Within DFT-PBEsol, the Pt_Ta defect in wolframite indium tantalate (with 12.5% platinum) is found to have a net spin moment of the cell of 1 μB and a largest spin moment on one atom of 0.306 μB.
Within HLE16, the Mn_W defect in scheelite strontium tungstate (I4_1/a, no. 88) (on 1 of 8 sublattice sites) is found to have a net spin moment of the cell of 1.003 μB and a largest spin moment on one atom of 1.208 μB.
The Mg_Ag defect in Ag3VS3Se (R3m, no. 160) (on 1 of 12 sublattice sites) was studied in DFT-r2SCAN, where its net spin moment of the cell equals 1 μB and its largest spin moment on one atom equals 0.673 μB.
Ti substituting for Al (site 3 of 5) in InAl5Sb6 (Pm) (1 in 10) was studied in DFT-PBEsol, where its net spin moment of the cell equals 1 μB and its largest spin moment on one atom equals 0.829 μB.
Ca3Mn6S2I16 (P1, no. 1) (far configuration) was studied in LDA+U, where its net spin moment of the cell equals 28 μB and its largest spin moment on one atom equals 4.562 μB.
The Cr_Bi defect in Bi2Al4O9 (Pbam, no. 55) (on 1 of 4 sublattice sites) was studied in SCAN+rVV10, where its net spin moment of the cell equals 3 μB and its largest spin moment on one atom equals 2.781 μB.
The Cr_Si defect in thortveitite-type scandium disilicate (on 1 of 8 sublattice sites) was studied in r2SCAN+rVV10, where its net spin moment of the cell equals 2 μB and its largest spin moment on one atom equals 1.617 μB.
The v_Ge^× defect (6-fold site) in CdZnGeO4 (Cm, no. 8) (28-atom host supercell) was studied in DFT-PBEsol, where its net spin moment of the cell equals 4 μB and its largest spin moment on one atom equals 0.649 μB.